crystal  symmetry  system  functional  DOS near E_F (about ±0.4 eV) [states/eV per atom]
GaZn3Ca  I4mm, no. 107  Li replacing Ga (Li_Ga), 1 out of 5  DFT-LDA  0.430